Computed values

formula & case & method & remark & result \\
\hline
α-cristobalite SiO$_2$(101) surface with 4.9 single silanol groups/nm² & reaction Ga-O-H* + SiMe3(NMe2) → Ga-O-SiMe3* + HNMe2 (next cycle's ligand exchange; following O-H* + GaMe3 → O-GaMe2* + CH4 and then O-GaMe2* + H2O → O-GaMe(OH)* + CH4 and then O-GaMe(OH)* + H2O → O-Ga(OH)2* + CH4; the grafted Ga is bonded to one O and one OH of the surface), 1.63 nm² surface cell & r2SCAN+rVV10 & the starting surface has a lower form & highest occupied level of the slab relative to the vacuum level before the reaction -7.76 eV; E$_{LUMO}$ − E$_{vac}$ of the slab before reaction -1.70 eV; post-reaction HOMO level of the slab relative to E$_{vac}$ (any gaseous by-product removed) -6.98 eV; lowest unoccupied eigenvalue of the final-state slab (E$_{vac}$ = 0, any gas-phase product removed) -1.55 eV \\
amorphous Si$_3$N$_4$ slab bearing 4.3 NH$_2$ and 4.3 NH per square nanometer of surface & etch step (*N)2(*NH)SiF + HF(g) + HF(g) → (*N)(*NH)SiF2 + *NH + HF(g) (HF breaking the Si-N back bond (to *N), with a second HF as the proton's relay), at the silicon atom that originally has one 1.61 Å Si-F bond and 1.70, 1.78 and 1.82 Å Si-N bonds, losing the 1.78 Å bond, 1.16 nm² per cell & r2SCAN+rVV10 & one patch of a glass that a learned potential made; one site of one small amorphous model; the surface is metastable, as it has a lower form & highest occupied level of the slab relative to the vacuum level before reaction -4.74 eV; vacuum-aligned LUMO level of the starting slab -0.89 eV \\